Computed values

| crystal | space group | case | theory | remark | result |
|---|---|---|---|---|---|
| LaIrGe₃ | I4mm | (100)-oriented surface, 8.9 Å thick | PBEsol | - | mean density of states in a window of roughly ±0.2 eV centred on EF 0.451 states/eV per atom |
| tetragonal LaC2 | I4/mmm | (001) surface, 13.1 Å film | LDA | - | mean density of states in a window of roughly ±0.2 eV centred on EF 0.304 states/eV per atom |
| Bi | - | (0001)-oriented slab, roughly 8 angstroms thick | PBE+SOC | - | mean density of states in a window of roughly ±0.2 eV centred on EF 0.190 states/eV per atom |
| SrNi₂As₂ | - | (101)-oriented slab, ~8 Å thick, indexed on the ordered crystal's axes, outermost As replaced by Sb | LDA | - | mean density of states in a window of roughly ±0.2 eV centred on EF 0.755 states/eV per atom |
| face-centered cubic Co | - | (111)-oriented surface, 10.2 Å thick | PBE | - | mean density of states in a window of roughly ±0.2 eV centred on EF 1.124 states/eV per atom; spin polarisation in the vicinity of the Fermi level -72.46 %; largest on-site spin moment 1.786 μB |
| Fe₂TiO₅ | Cmcm | (001)-oriented surface, 10.1 Å thick | PBE | not the ground state; doubtful | mean density of states in a window of roughly ±0.2 eV centred on EF 0.294 states/eV per atom; spin polarisation in the vicinity of the Fermi level -5.29 % |
| TaMoS₄ | Pm | 2D sheet, 1L | PBE+D3(BJ) | - | mean density of states in a window of roughly ±0.2 eV centred on EF 0.445 states/eV per atom |
| InSn | Cmme | - | r2SCAN | - | mean density of states in a window of roughly ±0.2 eV centred on EF 0.440 states/eV per atom; Fermi velocity averaged over the Fermi surface 11.00 10⁵ m/s |
| C54 TiGe₂ | Fddd | (100)-oriented surface, 6.3 Å thick | RPBE | - | mean density of states in a window of roughly ±0.2 eV centred on EF 0.878 states/eV per atom |
| hexagonal close-packed Zr | - | (0001)-oriented surface, 12.8 Å thick | PBE | - | mean density of states in a window of roughly ±0.2 eV centred on EF 1.286 states/eV per atom |
| Pt | - | (001)-oriented surface, 3.9 Å thick | PBE | - | mean density of states in a window of roughly ±0.2 eV centred on EF 1.893 states/eV per atom |
| AuIn2 | Fm-3m | - | LDA | - | mean density of states in a window of roughly ±0.2 eV centred on EF 0.348 states/eV per atom; Fermi velocity averaged over the Fermi surface 11.68 10⁵ m/s |
| HfVSi | P4/nmm | (100) surface, 9.1 Å film | r2SCAN | - | mean density of states in a window of roughly ±0.2 eV centred on EF 0.787 states/eV per atom |
| CaBGeP | P4/nmm | (100)-oriented surface, 8.0 Å thick | PBEsol | doubtful | mean density of states in a window of roughly ±0.2 eV centred on EF 0.274 states/eV per atom |
| ordered Zr₀.₅Ti₀.₅N | R-3m | (10-10)-oriented surface, 5.4 Å thick | PBE | - | mean density of states in a window of roughly ±0.2 eV centred on EF 0.558 states/eV per atom |
| TiSi | - | (001)-oriented slab, ~10 Å thick, outermost Si replaced by C | PBE | - | mean density of states in a window of roughly ±0.2 eV centred on EF 0.717 states/eV per atom |